Computed values

tetragonal MgYLu₂O (P4/mmm, #123), on the lattice of MgYSc2O by GGA-PBEsol → ρλ figure of merit for c-axis transport 15.13 10⁻¹⁶ Ω m²
tetragonal Mg₂ZnN₂ (I4/mmm, #139), +2% uniaxial strain along [100] by GGA-PBEsol → cell volume per atom 12.0 Å3/atom
cubic Ni₃Ga (Pm3̄m, #221) by GGA-PBEsol → cell volume per atom 11.0 Å3/atom
Mo6RhCu (Pm-3) by GGA-PBEsol → enthalpy of formation 0.05 eV per atom
monoclinic CsRbTlInTe₂ (Pm, #6) by HSE06 hybrid DFT → hole effective mass mh* harmonically averaged over directions 0.879 m0, mixing energy relative to Cs₂TlInTe₂ and Rb₂TlInTe₂ in the Pm structure -0.437 meV/atom
trigonal ordered ReS₀.₅Se₀.₅Te (P3m1, #156) by mTASK (remark: doubtful) → spin polarization P close to the Fermi level 74.64 %
tetragonal MgCu₂HfTe₄ (I4̄2m, #121), -1% biaxial strain in the (001) plane by GGA-PBEsol → lowest q = 0 optical phonon frequency ν_opt (minus sign if imaginary) 37.45 cm^-1
SrMg2Ti2O7 (Imm2), at 4 GPa by r²SCAN+rVV10 → cell volume per atom 10.7 Å3/atom